Computed values

CaPtZn2 (R3m), (11-20) surface, 6.5 Å film | r²SCAN | computed band gap 0.00 eV
rhombohedral ordered MgHf0.5Ti0.5O3 (R3, rhombohedral) | HSE | computed band gap 5.11 eV
Mg8Hf3ZrPb4 (I4/mmm) | GGA-PBEsol | computed band gap 0.00 eV
Co2Ni7 (P-31m), (11-20) surface, 8.5 Å film | HSE | computed band gap 0.00 eV
monoclinic CPb2Si7 (Cm, monoclinic) | HSE | computed band gap 0.00 eV
trigonal IrPtRaSe6 (P312, trigonal) | HSE | computed band gap 0.00 eV
cubic Bi2Mg6N (Fm-3m, cubic) | LAK | computed band gap 0.00 eV
KCuTe (P-6m2), (11-20) surface, 19.7 Å film | DFT-LDA | computed band gap 0.78 eV
tetragonal BaSb2Zn2(100) (P4/nmm, tetragonal), 7.6 Å film | HSE | computed band gap 0.00 eV
tetragonal Al4GaPt (P4/mmm, tetragonal) | HSE | computed band gap 0.00 eV
triclinic ordered SrPt4Sb0.5P5.5 (P1, triclinic) | HSE | computed band gap 0.59 eV
tetragonal ordered Ge0.75Si0.25(110) (I-42d, tetragonal), 7.9 Å film, hydrogen-capped | GGA-PBEsol | computed band gap 1.14 eV